{"formula": "rhombohedral Pt6Fe7", "sg": "R-3m, rhombohedral", "case": "N_i center", "xc": "DFT-r2SCAN", "E_bind (single N interstitial) [eV]": -1.78, "effective volume of one added nitrogen atom [Å³]": 11.0, "difference in total cell magnetic moment (with minus without one interstitial N atom) [Bohr magnetons]": -0.17}